{"formula": "monoclinic HfO2", "case": "Ti_Hf-Zr_Hf associate, charge -1, spin 1/2, about C1 symmetry, nucleus: O with 1 Ti at 2.03 Å, 1 Zr at 2.03 Å and 1 Hf at 2.09 Å, 2.03 Å from the atom with the most spin", "xc": "HSE", "net p spin on the atom (in its PAW sphere) [electrons]": -0.002}